compound  symmetry  system  method  remark  result
Cr3Fe  Fm-3m, cubic  -  PBE  not the ground state  density of states within about 0.4 eV of the Fermi level 1.287 states/eV per atom; spin polarisation near the Fermi level 40.77 %; largest spin moment on one atom 1.577 μB
Sb3Se8  R-3, rhombohedral  -  PBEsol  -  density of states within about 0.4 eV of the Fermi level 0.378 states/eV per atom
LaAlRu  Imma, orthorhombic  neutral vacancy on the ruthenium sublattice, (001) biaxial strain ε = +2.25% (indexed on the ordered crystal's axes), 24 atoms per cell  revPBE  -  density of states within about 0.4 eV of the Fermi level 0.689 states/eV per atom
TaNb3AsP3  Pmm2  -  r2SCAN  -  density of states within about 0.4 eV of the Fermi level 0.217 states/eV per atom
Nb2TiVSe8  C2/m  -  vdW-DF-C09  -  density of states within about 0.4 eV of the Fermi level 0.600 states/eV per atom; spin polarisation near the Fermi level 26.43 %; largest spin moment on one atom 1.504 μB
niobium hemicarbide  Pnma, orthorhombic  substitutional phosphorus on the carbon site, on 1 of 8 sublattice sites  r2SCAN  -  density of states within about 0.4 eV of the Fermi level 0.379 states/eV per atom
Ga3NPAs  P3m1, trigonal  substitutional selenium on the phosphorus site, on 1 of 4 sublattice sites  PBE  -  density of states within about 0.4 eV of the Fermi level 0.084 states/eV per atom
Co2Al5  P63/mmc, hexagonal  substitutional nickel on the aluminum site (next to 10 Al and 3 Co), on 1 of 20 sublattice sites  PBEsol  -  density of states within about 0.4 eV of the Fermi level 0.446 states/eV per atom
Ge3Sb2Se6  Cm, monoclinic  substitutional tin on the antimony site (site 1 of 2), on 1 of 6 sublattice sites  rVV10  -  density of states within about 0.4 eV of the Fermi level 0.150 states/eV per atom
Co2RhIr  Pmm2, orthorhombic  -  PBE  -  density of states within about 0.4 eV of the Fermi level 1.405 states/eV per atom; spin polarisation near the Fermi level 2.73 %; largest spin moment on one atom 1.523 μB; energy of mixing from Co3Ir and Rh3Ir in the Pmm2 structure 12.64 meV/atom
C15 ZrZn2  -  -  LDA  -  density of states within about 0.4 eV of the Fermi level 0.965 states/eV per atom
Cd4Se3S  Pm-3m, cubic  -  r2SCAN  -  density of states within about 0.4 eV of the Fermi level 0.072 states/eV per atom
CuPt-ordered In2AsSb  -  substitutional gallium on the indium site (next to 3 As and 1 Sb), on 1 of 14 sublattice sites  PBE  -  density of states within about 0.4 eV of the Fermi level 0.048 states/eV per atom
CoNiSi  Pnma  -  PBEsol  -  density of states within about 0.4 eV of the Fermi level 0.726 states/eV per atom
SrAlSi  P-6m2, hexagonal  substitutional gallium on the silicon site, on 1 of 8 sublattice sites  PW91  -  density of states within about 0.4 eV of the Fermi level 0.391 states/eV per atom
InNbSe2Te2  P2/m, monoclinic  -  LDA  -  density of states within about 0.4 eV of the Fermi level 0.457 states/eV per atom; shear modulus (Hill average) 22.14 GPa; Young's modulus (Hill average) 57.56 GPa; Poisson's ratio (Hill average) 0.300
MoPt2Si3  Pmc21, orthorhombic  -  LAK  -  density of states within about 0.4 eV of the Fermi level 0.196 states/eV per atom
NbNiSi  F-43m, cubic  substitutional cobalt on the nickel site, 25% Co doping  PBE  -  density of states within about 0.4 eV of the Fermi level 0.704 states/eV per atom
InGaSe3  R32, rhombohedral  -  LDA  doubtful: the average over energy may be far from the value at the Fermi level itself, and can even change the other way  density of states within about 0.4 eV of the Fermi level 0.279 states/eV per atom
MoVS2Se2  P3m1, trigonal  -  PBE+D3(BJ)  -  density of states within about 0.4 eV of the Fermi level 0.279 states/eV per atom; spin polarisation near the Fermi level -21.65 %; largest spin moment on one atom 0.785 μB
ScZrGa2Ge2  Amm2, orthorhombic  neutral vacancy on the gallium sublattice (site 1 of 2), supercell size: 36 atoms  PBEsol  -  density of states within about 0.4 eV of the Fermi level 0.426 states/eV per atom
Zr2S3Se  P3m1, trigonal  neutral interstitial zirconium, supercell size: 24 atoms  PBE+D3(BJ)  -  density of states within about 0.4 eV of the Fermi level 0.470 states/eV per atom
Be24HfMn  C2/m, monoclinic  substitutional gallium on the beryllium site (site 5 of 10), on 1 of 24 sublattice sites  PBE  -  density of states within about 0.4 eV of the Fermi level 0.202 states/eV per atom; spin polarisation near the Fermi level -3.75 %; net spin moment of the cell 2.255 μB; largest spin moment on one atom 2.470 μB
TiNb2MoN4  P-3m1, trigonal  substitutional carbon on the nitrogen site (next to 3 Mo and 3 Nb), 25% C doping  PBEsol  -  density of states within about 0.4 eV of the Fermi level 0.459 states/eV per atom